First-principles data

hexagonal niobium disilicide (space group P6222), random distribution of Nb on the Si sublattice, 18% of Si sites, equivalent to 12.2 per 100 total lattice sites
functional: PBEsol
typical nearest-neighbour Nb–Nb separation: 2.76 Å
typical interatomic distance from niobium to the closest silicon atom: 2.62 Å
typical nearest-neighbour Si–Si separation: 2.59 Å